First-principles data

SevenNet-0+D3(BJ) (machine-learned potential) predicts that Sn substituting for Ga (site 4 of 4) in Ga4PAs3 (space group R3m) (under -0.5% of biaxial strain in the (0001) plane ({111} on the underlying cubic axes), 1 in 16) has an energy of substitution of 0.67 eV.
PBE predicts that the (001) surface of SrCuO2 (space group Cmcm) (4.0 Å film) has an E_vac − E_VBM of 4.22 eV.
PBE gives Sb replacing S in monoclinic KFeS2 (potassium dithioferrate) (space group C2/c) (1 in every 16 substituted) (remark: doubtful) a cell spin magnetic moment of 0.001 Bohr magnetons and a max. atomic spin moment m_s of 2.768 Bohr magnetons.
PBE+D3(BJ) gives Sb substituting for S (site 5 of 5) in Hf3S5Se (space group P3m1) (1 in 20) an energy of substitution of 3.26 eV.
PBE+D3 gives monoclinic SiS2 (silicon disulfide) (space group P21/c) a calculated bandgap of 2.93 eV.
PBE gives a rhombohedral bismuth(10-11) slab (film thickness 11.3 Å) (remark: doubtful) a vacuum work function of 4.29 eV. In the lab, Bi (A7, R-3m) shows a work function of 4.36 eV (photoelectric).
r²SCAN predicts that Bi replacing S in trigonal ordered SnS0.5Se1.5 (space group P3m1) (1 in every 4 substituted) has a calculated energy separation between the highest filled and lowest empty states of 0.000 eV.
PBEsol gives a hexagonal NiAg(11-20) slab (space group P-6m2) (film thickness 4.0 Å) a vacuum work function of 4.52 eV.